Compound	Case	Functional	Remark	Result
the aqueous cleavage of the Si-Si bond of Si(SiH3)2(OH)-SiH3 (a cluster model of silicon) by water (helped by ethylenediamine)	3 further explicit waters, etchant at 1 mol/L, associative path	ωB97M-V/C-PCM//B3LYP-D4	this method missed its lab check	Gibbs free energy of association of the separated reactants into the reactant complex at 25 °C 4.9 kJ/mol; Gibbs free energy of the first transition state (Si-O bond formation and H transfer) relative to the separated reactants at 25 °C 42.0 kJ/mol; free-energy difference at 25 °C (first intermediate, an adduct, minus separated reactants) 27.7 kJ/mol; ΔG(separated reactants → TS2) at 25 °C (H transfer with Si–Si bond breaking) 49.0 kJ/mol; G(INT2) − G(separated reactants) at 25 °C (bond broken, new group on the center) 23.8 kJ/mol; Gibbs free energy of TS3 (H transfer) relative to the separated reactants at 25 °C 38.0 kJ/mol
aqueous Sc(OH)$_2$(H$_2$O)-NHSc(OH)$_2$(H$_2$O) + OH⁻ reaction (Sc–N cleavage, ScN cluster model)	3 more waters included explicitly, 1 mol dm⁻³ etchant, proceeds by hydrolysis	PBE0-D3(BJ)/SMD//B3LYP-D4	this method missed its lab check; includes the metal's uptake of water; the metal may hold too few waters; forms with a further bridge, which can be much lower, were left out	Gibbs free energy of association of the separated reactants into the reactant complex at 25 °C -58.0 kJ/mol; Gibbs energy of the transition state relative to the separated reactants (Sc-N breaks and H transfer, 25 °C) -23.0 kJ/mol; product-complex free energy at 25 °C, referenced to the free reactants -99.6 kJ/mol